{"compound": "La2Cu2O5", "space_group": "P4_2/m, #84", "method": "a test of r²SCAN's magnetic order (no splitting calculated)", "mean altermagnetic splitting in HSE06 [eV]": 0.000}
{"compound": "CdB2O4 (cadmium metaborate)", "space_group": "C2, #5", "method": "DFT-HSE06", "theoretical least direct gap [eV]": 5.22, "density [g/cm³]": 4.31}
{"compound": "SrNiO2", "space_group": "Cmcm, #63", "method": "r²SCAN+rVV10", "magnetic moment [μB/atom]": 0.00}
{"compound": "Ti5MnFe4Pt2", "space_group": "P4/mmm, #123", "method": "DFT-PBE", "largest atomic moment [μB]": 3.88, "magnetisation [T]": 0.00, "size of the spin polarisation at Fermi level [%]": 0.0, "lead of parallel spins over the best other order [meV per magnetic atom]": -134}